| Crystal | System | Functional | Remark | Result |
|---|---|---|---|---|
| interstitial O near the amorphous-SiO2-on-amorphous-InGaZnO4 interface (model 2) | 4.0 Å into the amorphous InGaZnO4 from interface 2, bonded to 2 In + 1 Zn at charge +1, bonded to 2 In + 1 Zn at charge -2, Fermi level at the VBM of amorphous InGaZnO4, against O2 molecules | HISS | one site in one model; the defect moves or rebonds away from this site; not converged with the cell's size; its depth differs with its charge; not checked against measurements | defect formation energy in charge state -1 3.22 eV |
| Si vacancy near the interface between SiO2 and relaxed Si0.25Ge0.75(001) | 8.0 Å into Si0.25Ge0.75 from interface 1, site bonded to 3 Ge + 1 Si, EF at the Si0.25Ge0.75 VBM, against Si | HISS | one site in one model; includes a wider rearrangement of the stack; not converged with the cell's size; not checked against measurements | defect formation energy in charge state 0 3.87 eV; defect formation energy in charge state -1 4.25 eV; defect formation energy in charge state -2 4.91 eV; defect formation energy in charge state -3 5.95 eV |
| NiCl on the Al/Ni-terminated (110) surface of NiAl at an initial CH3 coverage of 7.5 nm⁻² | slab cell with a surface area of 0.94 nm² | RPBE//rev-vdW-DF2 | the same calculation in rev-vdW-DF2 missed its lab check on clean surfaces; the layer rearranges into a lower form than its reference; an adsorbed state may be short-lived | formation energy E_f with respect to solid nickel and gaseous HCl and H2 0.11 eV; E_ads − E_ads(clean surface), positive if weaker 0.33 eV |
| COOH on the (111) face of rhodium precovered by N,N′-dimethylacetamidinate at 2.5 per nm² | 1.57 nm² cell, Me-amd: N,N'-dimethylacetamidinate | RPBE//rev-vdW-DF2 | the same calculation in rev-vdW-DF2 missed its lab check on clean surfaces | E_form (ref. H2O(g), CH4(g), H2(g)) 2.11 eV |
| Ni(CH2CCH2) adsorbed on Ni-terminated δ-Ni2Si(100) (axes b < a < c) precovered with 8.6 SiCl per nm² | slab cell with a surface area of 1.05 nm² | r2SCAN+rVV10//rev-vdW-DF2 | the same calculation in rev-vdW-DF2 missed its lab check on clean surfaces; the layer has a lower arrangement that the search missed | formation energy E_f with respect to solid nickel and gaseous CH4 and H2 5.73 eV |
| CHC(O)CHC(CH)O on the (100) surface of iridium | - | r2SCAN+rVV10//rev-vdW-DF2 | the same calculation in rev-vdW-DF2 missed its lab check | E_form (ref. CH4(g), H2O(g), H2(g)) 5.37 eV |
| interstitial H near the Al2O3/In-terminated InP(001) interface | 4.4 Å into the amorphous Al2O3 from interface 1, the upper cation-terminated (001) face of InP against Al2O3, bonded to 1 O at charge +1, bonded to 2 Al at charge -1, Fermi level at the VBM of InP, against H2 molecules | HSE | one site in one model; its depth differs with its charge; not checked against measurements | defect formation energy in charge state +1 -2.11 eV |
| Cu on Ga's site near the interface of amorphous Al2O3 on amorphous InGa3Zn2O8 | 0.4 Å into the amorphous InGa3Zn2O8 from interface 1, at a site bonded to 4 O, Fermi level at the VBM of amorphous InGa3Zn2O8, against fcc Cu and α-Ga | HISS | one site in one model; a hybrid's energy for a metal is a doubtful reference; not checked against measurements | defect formation energy in charge state 0 5.04 eV; defect formation energy in charge state -1 6.54 eV |
| O vacancy near the a-HfO2/monolayer-WS2 interface | HfO2 (amorphous), 6.1 Å in from interface 2, site with hafnium coordination 3, μe at the valence band top of WS2 (monolayer), energy referred to O2 molecules | r2SCAN+rVV10 | one site in one model; a nearby site is lower; a lower state of another sort isn't counted; not converged with the cell's size; a lower structure may be missing; not checked against measurements | defect formation energy in charge state +2 1.31 eV |
| C2H5 adsorbate on Ru(0001) precovered with ethylcyclopentadienyl at an areal density of 1.9 nm⁻² | slab cell with a surface area of 1.59 nm² | RPBE//rev-vdW-DF2 | the same calculation in rev-vdW-DF2 missed its lab check on clean surfaces | E_form using CH4 gas and H2 gas as references 2.24 eV |
| V_As near the interface of coherently strained In0.5Ga0.5As on InP(001) | 3.7 Å into the In0.5Ga0.5As from interface 1, at a site bonded to 2 Ga + 2 In, Fermi level at the VBM of In0.5Ga0.5As, against grey As | r²SCAN | one site in one model; not checked against measurements | defect formation energy in charge state +3 3.29 eV; defect formation energy in charge state +1 2.33 eV; defect formation energy in charge state 0 2.85 eV; defect formation energy in charge state -2 4.17 eV |
| an O vacancy near the interface of amorphous ZrO2 on amorphous Al2O3 | 0.0 Å into the amorphous Al2O3 from interface 1, at a site bonded to 2 Al + 1 Zr, Fermi level at the VBM of amorphous ZrO2, against O2 molecules | HISS | one site in one model; not checked against measurements | defect formation energy in charge state 0 6.65 eV |